Simulation summary

| formula | symmetry | system | theory | bandwidth W of the frontier d manifold [eV] | maximum hopping amplitude t$_{max}$ of the frontier d bands [eV] | electronic dimensionality from the connectivity of the dominant hopping integrals | variation in orbital energy among the frontier d orbitals [eV] |
|---|---|---|---|---|---|---|---|
| Cr2O5 | Pmmn | bands: r2scan | r2SCAN | 1.67 | 0.487 | 0.00 | 0.00 |